## amorphous In-Zn mixed oxide with a molar In-to-Zn ratio of 1:1, 36 Zn atoms, defect-free, melt-quenched sample 6
LAK on r²SCAN geometries results
remark: such values missed their lab check; a learned potential made the glass
mean absolute C_Q(⁶⁷Zn) (all sites): 22.8 MHz
average absolute nuclear quadrupole coupling constant (C_Q) of ⁶⁷Zn for the 30 sites with 4-fold oxygen coordination: 23.7 MHz
average absolute nuclear quadrupole coupling constant (C_Q) of ⁶⁷Zn for the 5 sites with 5-fold oxygen coordination: 20.0 MHz